formula & symmetry & system & functional & result \\
\hline
orthorhombic strontium orthogermanate (Sr$_{2}$GeO$_{4}$) & Ama2 & - & GGA-PBEsol & lowest q = 0 optical phonon frequency ν$_{opt}$ (minus sign if imaginary) 66.95 cm-1; average high-frequency dielectric constant 3.456; isotropically averaged refractive index n(λ → ∞) 1.859 \\
rhombohedral Cd$_{3}$MgSTe$_{3}$ & R3m & - & GGA-PBEsol & elastic Debye temperature θ$_{D}$ 172.8 K \\
K3La2TbS6 & C2/m & - & r²SCAN & volume per atom 28.2 Å^3/atom \\
rhombohedral K$_{4}$ZnBiSb & R3m & - & r²SCAN & effective mass of electrons 0.23 m0 \\
tetragonal tantalum monophosphide (TaP) & I4$_{1}$md & uniaxial strain ∥ [001]: -1.2% & HISS+SOC & volume per atom 15.4 Å^3/atom \\
FeIr3 & P4/mmm & +1.5% biaxial strain in the (001) plane & BEEF-vdW & volume per atom 14.3 Å^3/atom \\
orthorhombic Be$_{2}$AsN$_{3}$ & Cmc2$_{1}$ & - & PET-OMAD-S (machine-learned potential) & Hill shear modulus 141.5 GPa; Young's modulus E in the Hill approximation 340.1 GPa; Poisson's ratio (Voigt–Reuss–Hill average) 0.202; aggregate compressional wave velocity V$_{P}$ 9.381 km s⁻¹; shear sound speed (polycrystalline) 5.734 km s⁻¹; elastic Debye temperature θ$_{D}$ 917.2 K \\
ReSn4 & Fmmm & on the lattice of MnSn4 & LDA+SOC & DOS near E$_{F}$ (about ±0.4 eV) 0.469 states/eV per atom \\